We ran PBEsol on NbVC in No. 160 (remark: without LO-TO splitting) and found that its highest zone-center phonon frequency is 689 cm⁻¹. We ran r2SCAN on Rb2ThAu2Se4 in C2/m (remark: without LO-TO splitting) and found that its highest zone-center phonon frequency is 183 cm⁻¹. When GaV₄Ge in No. 123 is calculated with MACE-MPA-0 (machine-learned potential) (remark: without LO-TO splitting), the highest zone-center phonon frequency is 251 cm⁻¹. When SnZn₄Sb in No. 123 is calculated with MACE-MPA-0 (machine-learned potential) (remark: without LO-TO splitting), the highest zone-center phonon frequency is 161 cm⁻¹. We ran HSE06 on BaPt3Ag2 in P6/mmm (remark: without LO-TO splitting) and found that its highest zone-center phonon frequency is 203 cm⁻¹. We ran PET-OMAD-S (machine-learned potential) on Mg₂PbH₆ in No. 123 (remark: without LO-TO splitting) and found that its highest zone-center phonon frequency is 1715 cm⁻¹. When CdAlLa₂ in No. 123 is calculated with PET-OMat-S (machine-learned potential) (remark: without LO-TO splitting), the highest zone-center phonon frequency is 197 cm⁻¹. We ran HSE06 on Al₈Pt₃Hg in No. 221 (remark: without LO-TO splitting) and found that its highest zone-center phonon frequency is 330 cm⁻¹.